DFT results

## PF on Rh(100)
optB88-vdW//rev-vdW-DF2 results
remark: the same calculation in rev-vdW-DF2 missed its lab check
formation energy (against HF(g), PH3(g) and H2(g)): -3.45 eV

## Ir(MeCp) adsorbed on Ir(100)
RPBE//rev-vdW-DF2 results
remark: the same calculation in rev-vdW-DF2 missed its lab check
formation energy (against Ir(s), CH4(g) and H2(g)): 5.71 eV

## extra O atom at an interstitial site near the amorphous HfO2/amorphous SiO2 interface, site in a-HfO2 at 3.4 Å from interface no. 2, bound to 2 O in the +2 state and to 4 Hf in the -2 state, Fermi energy at the a-HfO2 valence band edge, vs. O2 molecules
HISS results
remark: one site in one model; includes a wider rearrangement of the stack; the defect moves or rebonds away from this site; not checked against measurements
formation energy (charge -2): 6.25 eV

## HCO adsorbed on Mo(110) precovered with 7.1 CO per nm², 1.12 nm² cell
optB88-vdW//rev-vdW-DF2 results
remark: the same calculation in rev-vdW-DF2 missed its lab check on clean surfaces; the layer rearranges into a higher form than its reference, and a lower one may exist
formation energy (against CH4(g), H2O(g) and H2(g)): 0.61 eV
change in adsorption energy from the clean surface (positive if weaker): 0.45 eV

## SiH3SiH2* on Si-precovered Ru(10-15), 5.9 Si nm⁻², in-plane cell area 1.35 nm²
rev-vdW-DF2 results
remark: this method missed its lab check on clean surfaces; an adsorbate has partly split
formation energy (against SiH4(g) and H2(g)): -3.71 eV

## Zr(CH3CH(CH2)CH3)I3 adsorbed on Al-terminated D023-ZrAl3(110)
rev-vdW-DF2 results
remark: this method missed its lab check
formation energy (against Zr(s), CH4(g), HI(g) and H2(g)): -3.95 eV

## Ru(dmbd) adsorbed on Al/Ru-terminated RuAl(110), dmbd: 2,3-dimethylbutadiene
RPBE//rev-vdW-DF2 results
remark: the same calculation in rev-vdW-DF2 missed its lab check
formation energy (against Ru(s), CH4(g) and H2(g)): 6.56 eV

## interstitial H near the interfaces of HfO2 on an interfacial SiO2 layer on Si(001), 2.0 Å into the amorphous HfO2 from interface 3, the second interface of SiO2 with HfO2, bonded to 1 O at charge +1, bonded to 2 Hf at charge -1, Fermi level at the VBM of Si, against H2 molecules
HSE06 results
remark: one site in one model; not checked against measurements
formation energy (charge +1): -0.06 eV

## oxygen vacancy (V_O) in amorphous indium tantalum oxide with In:Ta = 5:1, mean over sites, Fermi level at the conduction band minimum, against ½O2
r2SCAN results
remark: a learned potential made the glass; not checked against measurements; single trapped electrons weren't searched, and may be lower in hybrids; some of its traps are shallow in r2SCAN, and may ionise in a larger cell; at some sites another trap is over 1 eV lower
formation energy (charge 0): 3.58 eV

## cyclo[CCHCHCHCHCH] adsorbed on Si-terminated tetragonal WSi2(112) precovered with 14.5 Si per nm², in-plane cell area 1.24 nm²
RPBE//rev-vdW-DF2 results
remark: the same calculation in rev-vdW-DF2 missed its lab check on clean surfaces; the surface itself rearranges; the layer rearranges into a lower form than its reference; the search may have missed a lower arrangement of the layer
formation energy (against CH4(g) and H2(g)): 6.76 eV
change in adsorption energy from the clean surface (positive if weaker): -0.06 eV

## missing O atom near the interface of a Si2N2O film on Si(001), in a-Si2N2O 2.7 Å from interface 1, at a site bound to 2 Si, Fermi energy at the Si valence-band edge, against the isolated O2 molecule
HSE06 results
remark: one site in one model; the defect moves or rebonds away from this site; not checked against measurements
formation energy (charge 0): 4.63 eV

## SiFN(CH3)2 adsorbed on the Si/Ti termination of Ti5Si3(0001)
RPBE//rev-vdW-DF2 results
remark: the same calculation in rev-vdW-DF2 missed its lab check; the program warned about an electronic state
formation energy (against CH4(g), NH3(g), SiH4(g), HF(g) and H2(g)): -0.08 eV